| Compound | Symmetry | Method | Result |
|---|---|---|---|
| O3RaSe | P2_1/m | DFT (r2SCAN) | density of states effective mass for electrons 2.6 m_e; Nc at room temperature 1e+20 cm^-3; energy difference between the first and second conduction bands 0.13 eV; effective mass (holes) 2.3 m_e; m*_DOS,h 3.7 m_e; Nv at room temperature 1.8e+20 cm^-3 |
| ScY5Zn4 | Pmmm | DFT (r2SCAN) | dNN(Y–Zn) 3.06 angstrom; shortest Sc–Sc distance 3.34 angstrom |